TASK gives interstitial H near the interface of orthorhombic HfO2(100) on amorphous SiO2 (0.8 Å into the amorphous SiO2 from interface 2, bonded to 1 O at charge +1, bonded to 2 Hf at charge -1) (remark: one site in one model; its depth differs with its charge; the same calculation in HSE06 missed its lab check) a transition level above valence band of orthorhombic HfO2 (+1/-1) of 4.09 eV.